First-principles data

Compound & Symmetry & System & Theory & Remark & Result \\
\hline
TiTa2NbC4 & P4mm & - & r²SCAN & - & unit-cell edge length a 3.140 angstrom; c-axis lattice parameter 8.875 angstrom; ρ_calc 10.45 g/cm^3; mean distance to the closest neighbouring atom 2.181 angstrom; shortest interatomic distance 2.134 angstrom \\
GaZn5Ca6 (010) & Cmmm, no. 65 & d_slab = 22.9 Å & HISS & doubtful: it includes the strain energy of another functional's geometry & γ_surf 0.69 J m-2 \\
SnZnAg2S3Te & P1, no. 1 & Se on the S site (site 2 of 2), 1 out of 15 & GGA-PBEsol & - & ΔE_sub 0.15 eV \\
Sc2AgGa & Fm-3m & neutral Ga-on-Ag antisite, 32-atom cell, from the pure elements & PET-OMat-S (machine-learned potential) & - & defect formation energy -0.49 eV \\
Al4InSc3N8 & Pm, no. 6 & - & HSE & - & formation energy -1.35 eV/atom \\
Pd14ZnAl & P4/mmm & Pt substituting for Pd (site 1 of 5), 1 in 28 & WC & - & density of states within about 0.4 eV of the Fermi energy 1.145 states/eV per atom \\
Pd5Sr2P2 & P4/mmm, no. 123 & La on the Sr site (16-fold site), 1 out of 8 & r²SCAN & - & density of states within about 0.4 eV of the Fermi energy 0.334 states/eV per atom \\
Al6C3N2 & R-3m & Rh substituting for Al (next to 1 N), 1 in 24 & N12 & doubtful: the moment doesn't fit the electron count, so bands are partly filled on this k-mesh & net magnetic moment of the simulation cell (spin only) 0.558 Bohr magnetons; largest single-site spin moment (m_max) 0.246 Bohr magnetons \\
AlGa6AsSb6 & Imm2, no. 44 & Sn on the Sb site (site 3 of 3), 1 out of 12 & r²SCAN & - & ΔE_sub 0.95 eV \\
pyrite-type GeN2 & Pa-3 & Se substituting for N, 1 in 16 & r2SCAN+D3(BJ) & - & ΔE_sub 6.48 eV \\
Al2CoRh (110) & Fm-3m, no. 225 & d_slab = 4.1 Å & HSE & - & vacuum work function 4.65 eV \\
CuBa2ZnO4 & P4/mmm, no. 123 & - & GGA-PBEsol & - & volume 17.1 A^3/atom \\
KTlS & Pnma, no. 62 & - & SCAN & - & harmonic mean of the directional hole effective masses 1.869 mₑ; median optical transition energy E_med 4.478 eV \\
Ga2PSb (010) & C2/m, no. 12 & d_slab = 3.7 Å & LDA & doubtful & density of states within about 0.2 eV of the Fermi energy 0.504 states/eV per atom \\
TaVO5 & P4/n & (100) surface, 10.2 Å film & WC & doubtful: it includes the strain energy of another functional's geometry & γ_surf 0.81 J m-2 \\
PdPtNi4B2 & Amm2 & - & PET-OMat-S (machine-learned potential) & - & volume 10.6 A^3/atom \\
CuCo3 & P-6m2, no. 187 & - & PBEsol+DMFT & - & calculated bandgap energy 0.00 eV \\
HfMnAs2O8 & I-4m2, no. 119 & neutral missing As atom (site 2 of 2), supercell size: 36 atoms & PBEsol+DMFT & not the ground state & largest long-lived d-shell local moment in the paramagnetic state 4.823 Bohr magnetons; max. instantaneous d moment 4.841 Bohr magnetons \\
Y3GeC (100) & Cmcm, no. 63 & d_slab = 3.7 Å & mBEEF & doubtful: it includes the strain energy of another functional's geometry & γ_surf 0.93 J m-2 \\
CrWB & Immm, no. 71 & - & GGA-PBEsol & - & formation energy -0.35 eV/atom \\
Zr3C2O & C2/m & (010) surface, 9.8 Å film & BEEF-vdW & - & density of states within about 0.2 eV of the Fermi energy 0.420 states/eV per atom \\
PtIr & - & (001) film, thickness ~8 Å, Ni replacing the outermost Ir atoms & LDA & - & vacuum work function 5.17 eV \\
Sn2In3Ca3 & Cmcm, no. 63 & - & r²SCAN & - & volume 28.6 A^3/atom \\
MoSc5N6 (010) & C2/m, no. 12 & d_slab = 9.3 Å & GGA-PBEsol & - & vacuum work function 2.54 eV \\
SnHgLa4AgMg & Pmmm, no. 47 & - & r2SCAN+D3(BJ) & - & density of states within about 0.4 eV of the Fermi energy 0.891 states/eV per atom \\
Zn3Sr & C2/m, no. 12 & Li on the Zn site (site 3 of 3), 1 out of 27 & r2SCAN+D3(BJ) & - & density of states within about 0.4 eV of the Fermi energy 0.450 states/eV per atom \\
orthorhombic CuSrO2 & - & N on the O site (3-fold site), 1 out of 16 & r²SCAN & - & unit-cell edge length a 3.614 angstrom; b-axis length 16.17 angstrom; c-axis lattice parameter 3.901 angstrom; ⟨d⟩ from the doped site to its 3 NNs 1.891 angstrom; ΔV/V (per-atom volumes) -0.015 % \\
GaIn3Se4 & - & sheet & GGA-PBEsol & doubtful & electron affinity (EA) 4.37 eV \\
Ni2PdFeMn2 (110) & P4mm, no. 99 & d_slab = 3.9 Å & r²SCAN & - & density of states within about 0.2 eV of the Fermi energy 0.641 states/eV per atom; largest single-site spin moment (m_max) 4.229 Bohr magnetons \\
In4Rh5Mn (110) & P4/mmm, no. 123 & d_slab = 4.5 Å & HSE03 & - & density of states within about 0.2 eV of the Fermi energy 0.386 states/eV per atom; spin polarization near the Fermi level 2.24 %; largest single-site spin moment (m_max) 4.270 Bohr magnetons \\
NpI3 & Cmcm, no. 63 & sheet, 1 layer thick & r2SCAN+D3(BJ) & - & energy of cleavage 0.25 J m-2 \\
Sn2Ge3Si3 & Amm2, no. 38 & neutral Ge-on-Sn antisite defect, relative to the pure elements, supercell of 32 atoms & HSE & doubtful: it includes the strain energy of another functional's geometry & defect formation energy -0.22 eV \\